{"formula": "wurtzite Al₀.₆₇Sc₀.₃₃N(0001) capacitor with short-circuited Mo(110) electrodes", "case": "8 cation planes thick, ordered alloy with zigzag chains of the rarer cation, bcc Mo strained to fit the film, single domain, with 1/3 O added for each outermost cation at its top interface, polarized away from the top interface, at the interface that the polarization points away from", "xc": "r2SCAN+rVV10", "remark": "not checked against measurements; an interface reacted", "number of contacts per unit area between film Al and electrode Mo atoms [per nm²]": 9.6, "shortest distance from a film aluminum atom to an electrode molybdenum atom [angstrom]": 2.65, "mean contact distance between the film's aluminum and the electrode's molybdenum atoms [angstrom]": 3.02, "number of contacts per unit area between film Sc and electrode Mo atoms [per nm²]": 14.5, "shortest distance from a film scandium atom to an electrode molybdenum atom [angstrom]": 2.98, "mean contact distance between the film's scandium and the electrode's molybdenum atoms [angstrom]": 3.39}